formula	space group	system	theory	result
Ga₂MgP₄Si	#121	-	r2SCAN+rVV10	elastic shear modulus 47 GPa; E 118 GPa
Ba2OsO6	P-3m1	temperature: 300, grain: 50	Boltzmann equation in PET-MAD, on a structure that the potential relaxed and DFT didn't	average phonon thermal conductivity at room temperature from Boltzmann transport with an ML potential 3.86 W/m·K; lattice thermal conductivity along the most conductive direction at room temperature from the Boltzmann transport equation with a machine-learned potential 4.36 W/m·K; smallest principal value of the MLIP-based BTE lattice thermal conductivity tensor at room temperature 2.86 W/m·K; lattice thermal conductivity anisotropy ratio κ_max/κ_min at room temperature (BTE, machine-learned potential) 1.52; Tr(κL)/3 of the isotope-pure crystal at room temperature from the phonon Boltzmann equation with an ML interatomic potential 3.89 W/m·K; average phonon linewidth-to-frequency ratio at room temperature from the Boltzmann transport equation with a machine-learned interatomic potential 2.12 %
V2W2O11	C2/m	-	r2SCAN+U, harmonic	lowest q = 0 optical phonon wavenumber at the r2SCAN+U level (negative for an unstable mode) 11 1/cm; highest Γ-point phonon frequency without LO-TO splitting (r2SCAN+U) 1005 1/cm; wavenumber of the softest cell-doubling mode from r²SCAN+U (negative when imaginary) -60 1/cm; r2SCAN+U most negative phonon frequency (0 if no imaginary modes) -60 1/cm; maximum phonon frequency (r2SCAN+U) 1092 1/cm
TiPdPb	F-43m	temperature: 300, grain: 50	r²SCAN	maximum directional lattice thermal conductivity at room temperature from the Boltzmann transport equation with r2SCAN 9.12 W/m·K; average lattice thermal conductivity κL at room temperature without isotope scattering (Boltzmann transport equation, r2SCAN) 9.29 W/m·K; relative weight of four-phonon processes in the scattering of heat-conducting phonons at room temperature (r2SCAN Boltzmann transport) 10.0 %; κ-weighted median phonon MFP (r2SCAN, BTE, 300 K) 132.1 nm; κ_lat along the a axis at room temperature from the phonon Boltzmann equation in r2SCAN 9.12 W/m·K; b-axis κl at room temperature obtained by solving the BTE with the r²SCAN functional 9.12 W/m·K